Calculated properties

* h-BN [P6$_3$/mmc], B–Be defect pair (B$_{N}$–Be$_{B}$), at the measured lattice, charge 0, spin 1/2, about Cs symmetry, nucleus: Be with 3 N at 1.59 to 1.92 Å, part of the defect, 2.15 Å from the atom with the most spin: HSE (remark: the sign means little, as η is near 1) ⁹Be nuclear quadrupolar coupling constant C$_Q$ -1.90 MHz, asymmetry of the EFG tensor 0.91